Simulation summary

Task: estimate the PBEsol (partly with r2SCAN force constants) + T-matrix and Boltzmann transport result for a C_i center in cubic boron arsenide (space group F-43m, No. 216) (1 × 10²⁰ cm⁻³ defects in the +1 charge state, 1 unpaired electron each, excluding scattering by free carriers) (remark: the same calculation in r2SCAN missed its lab check on dopants that give free carriers; leaves out scattering by the defect's spin or reorientation; from a small supercell, whose images affect the defect strongly).
Answer: lattice thermal conductivity reduction at 300 K 88 % and added lattice thermal resistivity Δ(1/κL) at 300 K 5.9 m K/kW

Task: estimate the PBEsol result for the 8-formula-unit CaTiO3 perovskite supercell with 1 Zr substituted for Ti (stress-free, space group P1, pseudocubic axes a ≤ b ≤ c, single domain at 0 K and fixed strain) (remark: the same calculation in r2SCAN+rVV10 missed its lab check; the cell is polar, so this may be a frozen ferroelectric's response; r2SCAN+rVV10 overestimates undoped CaTiO3's permittivity).
Answer: smallest eigenvalue of the static dielectric tensor 109, middle eigenvalue of ε_static 122 and static dielectric constant εs (largest principal component) 166

Task: estimate the PBEsol ΔSCF on r2SCAN geometries result for interstitial O in C (space group Fd-3m) (charge 0, atom: C with 1 O at 1.27 Å and 3 C at 1.48 to 1.54 Å, 1.3 Å from the defect) (remark: such values missed their lab check).
Answer: C 1s BE shift vs. pristine crystal 0.69 eV

Task: estimate the rev-vdW-DF2 result for SiI4 adsorbed on TiN(111), with a full layer of NH in the places of the next N (coverage 1.08 per nm², intact) (remark: not checked against measurements; an idealized termination).
Answer: E_ads (negative for stable adsorption) -0.79 eV

Task: estimate the transition-state theory on rev-vdW-DF2//r2SCAN+rVV10 result for the reaction Mo(NtBu)2(NMe2)2 → Mo(NtBu)2(NMe2)* + NMe2* (Mo(NtBu)2(NMe2)2 = bis(tert-butylimido)bis(dimethylamido)molybdenum) at a full inhibitor layer of acetic acid (bound by AcOH → C2H3O2* + ½ H2; 7.4 per nm²), less one molecule per cell, on bare W(110) surface (1.48 nm² supercell, gas pressure 10 Pa) (remark: not checked against measurements; from a constrained structure, not a true saddle; the final products' energy is unknown; the inhibitors move aside, over an unknown barrier; with estimated vibrations).
Answer: lg(r_net / s⁻¹) per site, competing pathways excluded, T = 150 °C -57.5, lg(r_net / s⁻¹) per site, competing pathways excluded, T = 250 °C -47.8 and lg(r_net / s⁻¹) per site, competing pathways excluded, T = 350 °C -41.2

Q: What does HSE06 on r2SCAN geometries give for an O atom (bonded to 4 Ga; to 3 Ga without the defect; 2.92 Å from the defect) at an O vacancy (charge 0; the missing O was bonded to 3 Ga; nearest metals Ga at 1.4 Å, Ga at 1.5 Å, Ga at 2.1 Å, Ga at 3.2 Å and Ga at 3.3 Å) in a-GaZnO (Ga:Zn = 5:1) (remark: such values missed their lab check; a learned potential made the glass)?
A: The C_Q (e²qQ/h) of ¹⁷O is 3.54 MHz.

Q: What does r2SCAN with a full core hole give for an O atom (neighbours Ga at 1.90 Å (which has 5 O), In at 2.12 Å (6 O), In at 2.22 Å (6 O), Zn at 2.27 Å (5 O)) in a-InGaZnO (In:Ga:Zn = 4:1:1) (defect-free melt-quenched model 4, after rearrangement to a lower-energy configuration, 1 eV broadening, energies calibrated against the measured peak of ZnO) (remark: such values missed their lab check; a learned potential made the glass)?
A: The oxygen K-edge XAS onset (0.25 Mb cross-section threshold) is 531.94 eV, the intensity-weighted mean energy of the O K-edge absorption (528–548 eV) is 538.23 eV, the X-ray absorption peak energy Ep (O K edge, 1st of 2 peaks) is 534.2 eV and the photon energy of O K-edge absorption peak 2 of 2 is 539.4 eV.

Task: estimate the B3LYP-D4/C-PCM result for Ge–N bond cleavage in Ge(OH)3-NH2 (a cluster model of an oxidized germanium nitride surface) by OH⁻ in aqueous solution (3 added explicit waters, c(etchant) = 1 mol/L, along the associative path) (remark: this method missed its lab check).
Answer: ΔG at 25 °C from the lower to the upper of the two points defining the ωB97M-V barrier 36.4 kJ mol⁻¹

Task: estimate the r2SCAN result for an O atom (bonded to 2 In and 1 Ga; 3.80 Å from the defect) at an O vacancy (charge +2; the missing O was bonded to 3 In and 1 Ga; nearest metals In at 2.2 Å, Ga at 2.3 Å, In at 2.5 Å, In at 2.6 Å and Ga at 3.8 Å) in amorphous In-Ga oxide (In:Ga = 1:1) (remark: not checked against measurements; a learned potential made the glass; without the cell's charged background, about 0.2 eV higher per unit of positive charge; with the core hole its sign may differ).
Answer: ΔEB(O 1s, initial state) with respect to the pristine-film O average -0.44 eV and initial-state ΔBE(O 1s) vs. the same atom without the defect 0.14 eV

Q: What does RPBE//rev-vdW-DF2 give for a (10-11) slab of hexagonal tantalum disilicide (space group P6422, No. 181) (outer planes as cut: Si/TaSi/Ta/TaSi at depths of 0.0/0.5/1.1/1.7 Å) (remark: not checked against measurements)?
A: The work function is 4.4 eV.
Experiment gives TaSi2 (P6222) a work function of 4.71 eV (298 K).

Task: estimate the r2SCAN result for B_Si at the 30° Shockley partial in cubic silicon (space group Fd-3m, No. 227) (Burgers vector 1/6⟨112⟩, line along ⟨110⟩, glide plane (111), core structure: glide set, with its core atoms paired along the line, one defect per 15.4 Å of line) (remark: this method missed its lab check).
Answer: dislocation binding energy for a Fermi level 0.14 eV above the valence band maximum, positive if attractive 0.25 eV and dislocation binding energy for a Fermi level 0.73 eV above the valence band maximum, positive if attractive 0.25 eV

Task: estimate the RPBE//rev-vdW-DF2 result for an adlayer of CH3O on Co/Si-terminated CoSi(100) (1.17 nm² cell) (remark: not checked against measurements; the surface itself rearranges; at best metastable in rev-vdW-DF2).
Answer: integral formation energy per adsorbate at 8.5 nm⁻² coverage, vs. CH4(g), H2O(g) and H2(g) 1.31 eV, integral formation energy per adsorbate at 10.2 nm⁻² coverage, vs. CH4(g), H2O(g) and H2(g) 1.66 eV and integral formation energy per adsorbate at 11.1 nm⁻² coverage, vs. CH4(g), H2O(g) and H2(g) 1.85 eV

Q: What does HSE06-D3(BJ)//r2SCAN+rVV10 give for the reaction MoCl5 → MoCl5* (in which the surface's Si-N bond parts) on a-Si3N4 with an areal density of 4.3 per nm² for NH2 and 4.3 per nm² for NH (A = 1.16 nm² per cell) (remark: not checked against measurements; its edge-sharing tetrahedra may be unusually reactive; one patch of a glass that a learned potential made; the slab has a lower form)?
A: The energy of the adsorbed products relative to the separated reactants is -1.82 eV.

Task: estimate the a collision-limit estimate on ωB97M-V//PBE0-D3(BJ) result for the gas-phase reaction [ZnH(SMe)]2 → 2 ZnH(SMe) (remark: not checked against measurements).
Answer: log10 k∞ (s⁻¹), upper bound, 200 °C 6.4, log10 k∞ (s⁻¹), upper bound, 300 °C 8.5 and log10 k∞ (s⁻¹), upper bound, 400 °C 10.0

Task: estimate the harmonic transition-state theory on optB88-vdW//rev-vdW-DF2 result for the reaction CH3CH2OH* → CH2CH2OH* + H* on Rh(111) precovered with 6.0 Cl per nm² (1.01 nm² cell) (remark: the same calculation in rev-vdW-DF2 missed its lab check on clean surfaces' barriers; any barrier to entering the layer is left out).
Answer: common logarithm of the reaction probability per surface collision from the gas phase at 300 °C, layer blocking not included -4.2

Task: estimate the B2GP-PLYP-D3(BJ)//ωB97X-D3(BJ) result for the gas-phase dissociative electron attachment e⁻ + Al(acac)3 → Al(acac)2⁻ + acac (acac: acetylacetonato) (remark: not checked against measurements; a ground state's spin is unsure).
Answer: thermochemical onset at 0 K 3.67 eV

Q: What does r2SCAN+rVV10 give for the reaction O-GaMe2* + O → O-GaMe(CH2)* + OH (hydrogen abstraction by a radical; following O-H* + GaMe3 → O-GaMe2* + CH4; the grafted Ga is bonded to one O and one OH of the surface) on hydroxylated β-Ga2O3(010) surface (5.8 terminal OH nm⁻², 5.8 bridging OH nm⁻²) (A = 1.37 nm² per surface cell) (remark: not checked against measurements; a spin crossing wasn't calculated)?
A: The activation energy from the adsorbed state is 0.20 eV and the apparent activation energy (TS relative to the separated reactants) is -0.37 eV.

Q: What does RPBE + dilute-defect thermodynamics give for an Al_W center in hexagonal Al5W (space group P6322, No. 182) (remark: not checked against measurements)?
A: The effective formation energy at 300 °C in the stoichiometric crystal is 1.29 eV, the E_f^eff (300 °C, 0.2 at.% excess Al) is 0.00 eV and the E_f^eff (300 °C, 0.2 at.% excess W) is 2.95 eV.

Task: estimate the r2SCAN result for a Zn atom (bonded to 4 O and 1 H; to 4 O without the defect; 1.81 Å from the defect) at interstitial H (charge -1; as H on metal; nearest metals Ga at 1.7 Å, Zn at 1.8 Å, Zn at 2.7 Å, Ga at 3.0 Å and Ga at 3.1 Å) in a-InGaZnO (In:Ga:Zn = 2:2:1) (remark: not checked against measurements; a learned potential made the glass; usually not the lowest form at this charge; without the cell's charged background, about 0.2 eV higher per unit of positive charge; with the core hole its sign may differ).
Answer: ΔEB(Zn 1s, initial state) with respect to the pristine-film Zn average -0.15 eV and initial-state ΔBE(Zn 1s) vs. the same atom without the defect 0.10 eV

Q: What does HSE06 give for Fe on Hf's site in HfZrO4 (space group Pc) (polar orthorhombic phase, Hf and Zr in alternate (001) planes, charge -1, spin 5/2, about C1 symmetry, nucleus: O with 1 Fe at 1.97 Å, 1 Hf at 2.14 Å and 1 Zr at 2.14 Å, 1.97 Å from the atom with the most spin)?
A: The ¹⁷O A_iso is -12.0 MHz, the electron–nuclear dipolar coupling constant T for ¹⁷O (A∥ = A_iso + 2T) is -2.20 MHz, the oxygen-17 quadrupole coupling constant (QCC) is 2.26 MHz, the η_EFG is 0.85, the N↑ − N↓ in the atom's Voronoi cell is 0.143 electrons and the net s-electron spin within the atom's projector augmented-wave sphere is 0.008 electrons.

Task: estimate the r2SCAN result for an In atom (bonded to 6 O; to 5 O without the defect; 3.55 Å from the defect) at an O vacancy holding one H (charge +1; as H on metal; the missing O was bonded to 4 In; nearest metals In at 2.1 Å, In at 2.1 Å, In at 2.4 Å, In at 2.5 Å and In at 3.6 Å) in a-InZnO (In:Zn = 1:1) (remark: not checked against measurements; a learned potential made the glass; without the cell's charged background, about 0.2 eV higher per unit of positive charge; with the core hole its sign may differ).
Answer: ΔEB(In 1s, initial state) with respect to the pristine-film In average 0.24 eV and initial-state ΔBE(In 1s) vs. the same atom without the defect -0.01 eV

Q: What does a collision-limit estimate on ωB97M(2)//PBE0-D3(BJ) give for the gas-phase reaction GaCl2(dmae) → GaCl2 + dmae (dmae: 2-dimethylaminoethoxo) (remark: not checked against measurements)?
A: The log10 k∞ (s⁻¹), upper bound, 200 °C is -32.2, the log10 k∞ (s⁻¹), upper bound, 300 °C is -23.0 and the log10 k∞ (s⁻¹), upper bound, 400 °C is -16.5.

Q: What does HSE06 give for free-standing monolayer PdS2 (pentagonal) (remark: such values missed their lab check)?
A: The valence band maximum vs. vacuum is -6.20 eV.

Q: What does r2SCAN+rVV10 give for the reaction O-H* + MoCl5 → O-MoCl4* + HCl at a full inhibitor layer of bis(dimethylamino)dimethylsilane (bound by SiMe2(NMe2)2 + H* → SiC4H12N* + C2H7N; 3.1 per nm²), less one molecule per cell, on amorphous Ta2O5 with 4.7 OH per nm² (1.27 nm² cell) (remark: an unconfirmed saddle; one patch of a glass that a learned potential made; other bonds change too; the slab has a lower form)?
A: The Bader charge of the reacting O atom at the transition state is -1.13 e, the Bader charge of the reacting H atom at the transition state is 0.47 e, the Bader charge of the reacting Mo atom at the transition state is 2.07 e and the Bader charge of the reacting Cl atom at the transition state is -0.47 e.